formula & symmetry & functional & result \\
\hline
Cs2PtICl3 & Amm2, No. 38 & r²SCAN+rVV10 & quadrupole coupling size (I) 1070 MHz; highest NQR line (I) 320 MHz \\
Hf2TaAl & P4/mmm, No. 123 & r2SCAN & quadrupole coupling size (Ta) 1597 MHz; highest NQR line (Ta) 342 MHz; field gradient Vzz (Al) -0.90 ×10²¹ V/m²; field gradient's asymmetry (Al) 0.00; quadrupole coupling size (Al) 3.19 MHz; highest NQR line (Al) 0.958 MHz \\
GdGeSbO6 & P312, No. 149 & r2SCAN & quadrupole coupling size (Ge) 5.70 MHz; highest NQR line (Ge) 0.950 MHz; field gradient Vzz (Sb) 4.36 ×10²¹ V/m²; field gradient's asymmetry (Sb) 0.00; quadrupole coupling size (Sb) 57.3 MHz; highest NQR line (Sb) 17.2 MHz \\
Nb2Mn3Ru & P63/mmc, No. 194 & r2SCAN & quadrupole coupling size (Mn) 17.9 MHz; highest NQR line (Mn) 5.29 MHz; field gradient Vzz (Ru) -2.66 ×10²¹ V/m²; field gradient's asymmetry (Ru) 0.25; quadrupole coupling size (Ru) 29.6 MHz; highest NQR line (Ru) 8.77 MHz \\
HgZnGeS4 & I-4, No. 82 & r2SCAN & quadrupole coupling size (Ge) 2.57 MHz; highest NQR line (Ge) 0.429 MHz; field gradient Vzz (S) 12.1 ×10²¹ V/m²; field gradient's asymmetry (S) 0.84; quadrupole coupling size (S) 20.4 MHz; highest NQR line (S) 11.3 MHz \\
trimagnesium diborate & R-3c, No. 167 & r2SCAN & quadrupole coupling size (B) 2.76 MHz; highest NQR line (B) 1.38 MHz; field gradient Vzz (O) 4.37 ×10²¹ V/m²; field gradient's asymmetry (O) 1; quadrupole coupling size (O) 2.71 MHz; highest NQR line (O) 0.716 MHz \\
CsRbUSe3 & C2/c, No. 15 & r²SCAN+rVV10 & quadrupole coupling size (Rb) 12.8 MHz; highest NQR line (Rb) 6.88 MHz \\
LaNi2GaN & Cmcm, No. 63 & r2SCAN & quadrupole coupling size (Ni) 4.94 MHz; highest NQR line (Ni) 2.48 MHz; field gradient Vzz (Ga) 6.83 ×10²¹ V/m²; field gradient's asymmetry (Ga) 0.24; quadrupole coupling size (Ga) 28.2 MHz; highest NQR line (Ga) 14.3 MHz \\